Computed values

We ran MACE-MPA-0+D3(BJ) (machine-learned potential) on an arsenic substitutional on tellurium (As_Te) (site 2 of 2) in W3MoSe6Te2 (P3m1) (1 in every 8 substituted) and found that its substitutional energy is -0.3 eV. We ran SevenNet-0 (machine-learned potential) on a (10-10)-oriented C14 Laves phase BaMg2 surface (film thickness 11.4 Å) and found that its γ_surf is 0.2 J/m2. When a (11-20)-oriented GaAlAsBi surface (R3m) (film thickness 8.6 Å) is calculated with PBE, the γ_surf is 0.3 J/m2. We ran PBEsol on the (111) surface of L12 AuCu3 (Pm-3m) (6.4 Å film) and found that its γ_surf is 1.5 J/m2.